Calculated properties

## gaseous CrO2HEt, name: ethylhydridodioxochromium
G0W0@ωB97X-D3(BJ)//ωB97X-D3(BJ) results
remark: not checked against measurements
negative of the energy of occupied level 13 relative to vacuum, counted from the highest, degenerate levels grouped: 21.4 eV
negative of the energy of occupied level 14 relative to vacuum, counted from the highest, degenerate levels grouped: 25.8 eV
negative of the energy of occupied level 15 relative to vacuum, counted from the highest, degenerate levels grouped: 27.8 eV
negative of the energy of occupied level 16 relative to vacuum, counted from the highest, degenerate levels grouped: 28.4 eV